1. non-crystalline Zr–Y–O (24.3 at.% Zr, 10.9 at.% Y and 64.9 at.% O): r²SCAN+rVV10 (remark: a learned potential made the glass) harmonic specific heat at 100 K 0.181 kJ/(kg K), harmonic specific heat at 150 K 0.283 kJ/(kg K), harmonic specific heat at 200 K 0.361 kJ/(kg K), harmonic specific heat at 250 K 0.417 kJ/(kg K), harmonic specific heat at 300 K 0.457 kJ/(kg K), harmonic specific heat at 400 K 0.506 kJ/(kg K)
2. non-crystalline Hf–Y–Al–O (16.2 at.% Hf, 11.4 at.% Y, 9.2 at.% Al and 63.2 at.% O): r²SCAN+rVV10 (remark: a learned potential made the glass) harmonic specific heat at 500 K 0.429 kJ/(kg K), harmonic specific heat at 600 K 0.444 kJ/(kg K)
3. amorphous Hf42Y38Zr20 oxide: r2SCAN (remark: a learned potential made the glass) static relative permittivity εr 21.161
4. a-NiB (atomic ratio Ni:B = 63:37): r2SCAN (remark: a learned potential made the glass) mass density (ρ) 7.74 g/cm^3
5. amorphous Si71Mg29 oxide: r²SCAN+rVV10 (remark: a learned potential made the glass) glass-limit thermal conductivity at 300 K from Cahill's formula 1.1 W/mK, Cahill-Pohl lower limit to the thermal conductivity at high T 1.3 W/mK, vL 6.13 km s⁻¹, shear wave velocity 3.53 km s⁻¹
6. non-crystalline B–Si–Y–O (23.3 at.% B, 8.8 at.% Si, 6.1 at.% Y and 61.8 at.% O): r²SCAN+rVV10 (remark: a learned potential made the glass) mass density (ρ) 2.721 g/cm^3, modulus of elasticity in tension 62.034 GPa, mean cation coordination number 3.915, mean bond distance 1.702 Å, formation energy E_f -2.857 eV per atom
7. non-crystalline ZrO2, O-site vacancy, mean over sites: HSE06 (remark: this method failed its lab check; a learned potential made the glass) effective correlation energy U_eff at q = +1 0.08 eV, effective correlation energy U_eff at q = 0 0.36 eV
8. non-crystalline Hf–Si–O (24.7 at.% Hf, 8.7 at.% Si and 66.7 at.% O): r²SCAN+rVV10 (remark: a learned potential made the glass) harmonic specific heat at 500 K 0.377 kJ/(kg K), harmonic specific heat at 600 K 0.393 kJ/(kg K)
9. non-crystalline Y–Zr–Si–O (29 at.% Y, 6.5 at.% Zr, 2.7 at.% Si and 61.8 at.% O): r²SCAN+rVV10 (remark: a learned potential made the glass) electronic contribution to the dielectric constant 3.99, total static dielectric constant 18.9
10. non-crystalline Ti–Ga–O (28.8 at.% Ti, 5.5 at.% Ga and 65.8 at.% O): r²SCAN with HSE06's shift (remark: a learned potential made the glass) theoretical Eg (Tauc) 4.018 eV, refractive index at 633 nm 2.352
11. amorphous Si25As5Se70: r²SCAN+rVV10 (remark: a learned potential made the glass; this method failed its lab check; its conductivities tend to be low) Allen–Feldman thermal conductivity κAF at 300 K 0.142 W/mK, coefficient of thermal diffusivity at 300 K 0.120 mm²/s
12. non-crystalline Hf–Zr–Al–O (13.7 at.% Hf, 11.2 at.% Zr, 10.2 at.% Al and 65 at.% O): r2SCAN (remark: a learned potential made the glass) static relative permittivity εr 16.440
13. non-crystalline Bi–Te–O (3.4 at.% Bi, 30.5 at.% Te and 66.1 at.% O): r2SCAN (remark: a learned potential made the glass) static relative permittivity εr 23.461
14. non-crystalline Al–Ca–P–O (21.5 at.% Al, 10.2 at.% Ca, 7.4 at.% P and 60.9 at.% O): r²SCAN+rVV10 (remark: a learned potential made the glass) electronic contribution to the dielectric constant 2.68, total static dielectric constant 8.50
15. non-crystalline SiAsSe (atomic ratio Si:As:Se = 45:25:30): r²SCAN+rVV10 (remark: a learned potential made the glass; this method failed its lab check; its conductivities tend to be low) Allen–Feldman thermal conductivity κAF at 300 K 0.220 W/mK, coefficient of thermal diffusivity at 300 K 0.155 mm²/s
16. non-crystalline HfSiO4, As dopant on a Si site, mean over sites: HSE06 (remark: this method missed its lab check; a learned potential made the glass) vertical transition level (0 → +1) relative to the valence band maximum 0.40 eV, Ec − E_vert(0→+1) 5.54 eV, vertical transition level (0 → -1) relative to the valence band maximum 4.06 eV, Ec − E_vert(0→-1) 1.88 eV, vertical transition level (-1 → 0) relative to the valence band maximum 0.43 eV, Ec − E_vert(-1→0) 5.51 eV
17. non-crystalline Sn–In–Ga–O (16.5 at.% Sn, 11.7 at.% In, 8.4 at.% Ga and 63.3 at.% O): r²SCAN+rVV10 (remark: a learned potential made the glass) electronic contribution to the dielectric constant 4.20, total static dielectric constant 16.0
18. non-crystalline Si–Al–La–O (17.2 at.% Si, 11 at.% Al, 8.4 at.% La and 63.4 at.% O): a learned potential mass density (ρ) 3.438 g/cm^3, number density n 69.894 atoms/nm³, mean cation coordination number 4.760
19. non-crystalline Si–Al–O–N (23.5 at.% Si, 15.7 at.% Al, 41.4 at.% O and 19.5 at.% N): r²SCAN+rVV10 (remark: a learned potential made the glass) harmonic specific heat at 500 K 0.982 kJ/(kg K), harmonic specific heat at 600 K 1.05 kJ/(kg K)
20. non-crystalline Si:H (88 at.% Si and 12 at.% H, mass density 2.144 g cm⁻³): r²SCAN+rVV10 (remark: a learned potential made the glass; this method failed its lab check; its conductivities tend to be low) Allen–Feldman κ at 600 K 0.662 W/mK
21. amorphous Ge6Te60Se34: r²SCAN+rVV10 (remark: a learned potential made the glass) mass density (ρ) 5.21 g/cm^3
22. amorphous Zr50Hf30La20 oxynitride with 15% N: r²SCAN+rVV10 (remark: a learned potential made the glass; this method failed its lab check; its conductivities tend to be low) Allen–Feldman κ at 100 K 0.415 W/mK, Allen–Feldman κ at 150 K 0.575 W/mK, Allen–Feldman κ at 200 K 0.691 W/mK, Allen–Feldman κ at 250 K 0.772 W/mK, Allen–Feldman κ at 400 K 0.898 W/mK, Allen–Feldman κ at 500 K 0.935 W/mK
23. non-crystalline Si–Al–Sr–B–O (21.2 at.% Si, 8.8 at.% Al, 4 at.% Sr, 2.6 at.% B and 63.4 at.% O): r²SCAN+rVV10 (remark: a learned potential made the glass) harmonic specific heat at 500 K 0.893 kJ/(kg K), harmonic specific heat at 600 K 0.948 kJ/(kg K)
24. non-crystalline Si–B–O–N (32.5 at.% Si, 1.7 at.% B, 62.5 at.% O and 3.3 at.% N): r²SCAN+rVV10 (remark: a learned potential made the glass; the cells have voids; this method failed its lab check; its conductivities tend to be low) Allen–Feldman κ at 100 K 0.463 W/mK, Allen–Feldman κ at 150 K 0.650 W/mK, Allen–Feldman κ at 200 K 0.782 W/mK, Allen–Feldman κ at 250 K 0.878 W/mK, Allen–Feldman κ at 400 K 1.05 W/mK, Allen–Feldman κ at 500 K 1.11 W/mK